Calculated properties

At the PBE level, PbSiO3 in Pm-3m (-0.8% biaxial strain in the (111) plane) shows a unit-cell edge length a of 3.730 angstrom, a density ρ of 9.064 g/cm^3, a ⟨dNN⟩ of 2.018 angstrom, a shortest Pb nearest-neighbour distance of 2.628 angstrom, a maximum first-shell Pb–neighbour separation r_max of 2.647 angstrom and a (111) out-of-plane strain of 0.239 %. In experiments on unstrained PbSiO3 (monoclinic, P2/c), the density is 6.49 g/cm³ (293 K).
According to PBE+D3(BJ), TiMo2ReS8 in Imm2 (+1% uniaxial strain along [100]) has a unit-cell edge length a of 3.187 angstrom, a cell parameter along the b axis of 23.81 angstrom, a c-axis lattice parameter of 5.495 angstrom, a density ρ of 5.436 g/cm^3, a ⟨dNN⟩ of 2.390 angstrom and a shortest Ti nearest-neighbour distance of 2.389 angstrom.